Simulation summary

With r2SCAN+rVV10, we obtain for the (001) face of monoclinic C6H6O4 in P2_1/m, monoclinic (outermost layer H, subsurface H, C and 2 H) an outer atoms move out from slab middle (H) of -0.01 Å.
With r²SCAN, we obtain for the (0001) face of trigonal V2Tl4O7 in P-3m1, trigonal (outermost layer Tl, subsurface 3 O) an outer atoms move out from slab middle (Tl) of 0.20 Å.
With r²SCAN, we obtain for the (10-10) face of hexagonal FeZr6Te2 in P-62m, hexagonal (outermost layer Zr, subsurface Te) an outer atoms move out from slab middle (Zr) of -0.39 Å.
Calculations on the (10-11) surface of delafossite CuRhO2 in R-3m (ending in half a plane of Cu over O) with r²SCAN yield an outer atoms move out from slab middle (Cu) of -0.64 Å.
With r²SCAN, we obtain for the (100) face of tetragonal MoBaO4 in I4_1/amd, tetragonal (outermost layer O, subsurface BaMoO2) an outer atoms move out from slab middle (O) of -0.08 Å.
Calculations on the (010) face of monoclinic Pb6S5 in C2/m, monoclinic (outermost layer half a plane of Pb2S, subsurface Pb2S and S) with r2SCAN+rVV10 yield an outer atoms move out from slab middle (S) of 0.01 Å and an outer atoms move out from slab middle (Pb) of -0.14 Å.
With r²SCAN, we obtain for the (114) surface of Hf4Al11Si in Pmmm (ending in Hf4Al11Si over Hf4Al11Si) an outer atoms move out from slab middle (Hf) of -0.09 Å and an outer atoms move out from slab middle (Si) of 0.12 Å.
Calculations on the (10-1) face of monoclinic Sr2BN2I in P2_1/m, monoclinic (outermost layer 2 I, subsurface Sr) with r²SCAN yield an outer atoms move out from slab middle (I) of -0.10 Å.
With r²SCAN, we obtain for the (10-1) face of monoclinic K3HoP2O8 in P2_1/m, monoclinic (outermost layer 3 O, subsurface K) an outer atoms move out from slab middle (O) of -0.05 Å.
Calculations on the (130) face of orthorhombic ScAgBaSe2S in Cmcm, orthorhombic (outermost layer Ag, subsurface BaS) with r²SCAN yield an outer atoms move out from slab middle (Ag) of -0.17 Å.
With r²SCAN, we obtain for the (001) surface of SrAg2 in Imma (ending in Sr over 2 Ag) an outer atoms move out from slab middle (Sr) of -0.18 Å.
With r²SCAN, we obtain for the (100) surface of Ca4MgAu in F-43m (ending in half a plane of Ca over Ca) an outer atoms move out from slab middle (Ca) of -0.33 Å.
With r²SCAN, we obtain for the (11-20) face of hexagonal Pb3RuLa5 in P6_3/mcm, hexagonal (outermost layer La, subsurface 2 Pb) an outer atoms move out from slab middle (La) of -0.11 Å.
With r²SCAN, we obtain for the (101) face of tetragonal Co2LaGe2 in I4/mmm, tetragonal (outermost layer Ge, subsurface Co) an outer atoms move out from slab middle (Ge) of 0.06 Å.
With r²SCAN, we obtain for the (10-11) face of Mg2Er Laves phase (outermost layer half a plane of Mg, subsurface 2 Mg) an outer atoms move out from slab middle (Mg) of -0.29 Å.
With r²SCAN, we obtain for the (100) face of monoclinic VSrHTeO6 in P2_1/c, monoclinic (outermost layer O, subsurface VO) an outer atoms move out from slab middle (O) of -0.06 Å.
Calculations on the (001) face of triclinic K2U3O20I4 in P-1, triclinic (outermost layer OI (out of O3I), subsurface 2 O (out of O3I) and I) with r²SCAN yield an outer atoms move out from slab middle (O) of 0.34 Å and an outer atoms move out from slab middle (I) of 0.11 Å.
With r²SCAN, we obtain for the (100) face of rutile SnO2 (outermost layer O, subsurface Sn) an outer atoms move out from slab middle (O) of 0.14 Å.
With r²SCAN, we obtain for the (101) face of tetragonal Ir2PuSi2 in P4/nmm, tetragonal (outermost layer half a plane of Pu, subsurface IrSi) an outer atoms move out from slab middle (Pu) of -0.28 Å.
Calculations on the (101) surface of CaMg3SiN4 in I41/a (ending in Mg over Mg (out of MgN), MgN, N (out of MgN) and CaMg) with r²SCAN yield an outer atoms move out from slab middle (Mg) of -0.34 Å.
Calculations on the (010) surface of AgCuPO4 in Pbca (ending in AgCuO2 over O) with r²SCAN yield an outer atoms move out from slab middle (Ag) of -0.89 Å and an outer atoms move out from slab middle (Cu) of -0.67 Å.
Calculations on the (01-11) face of trigonal Dy2O2CN2 in P-3m1, trigonal (outermost layer O, subsurface N) with r²SCAN yield an outer atoms move out from slab middle (O) of -0.04 Å.
With r²SCAN, we obtain for the (110) face of orthorhombic ZrY2S5 in Pnma, orthorhombic (outermost layer S, subsurface 2 S) an outer atoms move out from slab middle (S) of -0.05 Å.
With r²SCAN, we obtain for the (100) face of orthorhombic ordered Na0.5Li1.5Ge in Pnma, orthorhombic (outermost layer Na, subsurface Li) an outer atoms move out from slab middle (Na) of -0.33 Å.
Calculations on the (001) surface of ScMn2BC in Cmcm (ending in half a plane of ScB over Mn) with r²SCAN yield an outer atoms move out from slab middle (Sc) of -0.20 Å and an outer atoms move out from slab middle (B) of -0.40 Å.
With r2SCAN+U+rVV10, we obtain for the (100) surface of CsFeCl4 in Pnma (ending in Cl over Cs) an outer atoms move out from slab middle (Cl) of 0.02 Å.
Calculations on the (10-11) face of hexagonal CuLaO2 in P6_3/mmc, hexagonal (outermost layer half a plane of La, subsurface O) with r²SCAN yield an outer atoms move out from slab middle (La) of -0.23 Å.
Calculations on the (110) surface of 3C-SiC in F-43m (ending in SiC over SiC) with r²SCAN yield an outer atoms move out from slab middle (Si) of -0.24 Å and an outer atoms move out from slab middle (C) of -0.01 Å.
With r2SCAN+rVV10, we obtain for the (20-1) face of monoclinic Sc5Se8 in C2/m, monoclinic (outermost layer half a plane of Sc, subsurface 3 Se) an outer atoms move out from slab middle (Sc) of -0.38 Å.
With r2SCAN+U, we obtain for the (111) face of monoclinic MnCoNd2O6 in P2_1/c, monoclinic (outermost layer O, subsurface 3 O) an outer atoms move out from slab middle (O) of -0.31 Å.
With r²SCAN, we obtain for the (10-10) surface of Ba3YIr2O9 in P63/mmc (ending in 2 Ba (out of Ba2Ir2) over 2 O, 2 O, 2 Ir (out of Ba2Ir2) and 4 O) an outer atoms move out from slab middle (Ba) of -0.25 Å.
With r²SCAN, we obtain for the (001) face of orthorhombic InCa2 in Pnma, orthorhombic (outermost layer Ca, subsurface In) an outer atoms move out from slab middle (Ca) of 0.02 Å.